Simulation summary

PET-OMAD-S (machine-learned potential) gives ordered Ba₀.₂Sr₀.₈ (R3̄m) a ΔHf of 0.01 eV per atom. r2SCAN predicts that AgScTe₂ (P4̄m2) has a ΔHf of -0.80 eV per atom. PBEsol gives VNi₂Al₂Ga (I4/mmm) a ΔHf of -0.48 eV per atom. SevenNet-0 (machine-learned potential) gives KHI₂ (I4/mcm) a ΔHf of -0.81 eV per atom. PET-MAD-S 1.6 (machine-learned potential) gives V₄AgCuC₂ (P6̄m2) a ΔHf of -0.29 eV per atom. HSE06 predicts that Zr₃ZnPtNiAl₃ (P6̄) (remark: doubtful: it includes the strain energy of another functional's geometry) has a ΔHf of -0.81 eV per atom. PBEsol+D3(BJ) predicts that B₃PAsSb (P3m1) (remark: doubtful: it includes the strain energy of another functional's geometry) has a ΔHf of 0.07 eV per atom. LAK predicts that Y₃AgAuIn (I4/mmm) (remark: doubtful: it includes the strain energy of another functional's geometry) has a ΔHf of -0.55 eV per atom. MS2 predicts that Ti₃Zn (I4/mmm) (remark: doubtful: it includes the strain energy of another functional's geometry) has a ΔHf of -0.10 eV per atom. optB86b-vdW gives RuCo₂Ag (P3m1) a ΔHf of 0.30 eV per atom. PBEsol+D3(BJ) predicts that SrCdS2O8 (R-3) has a ΔHf of -1.97 eV per atom. r2SCAN+D3(BJ) predicts that SbSeCl (P63mc) has a ΔHf of -0.60 eV per atom.